DFT results

At the r²SCAN level, Sr₂Ir₃Rh (R3̄m) shows a ρλ along the c-axis of 18.41 10⁻¹⁶ Ω m².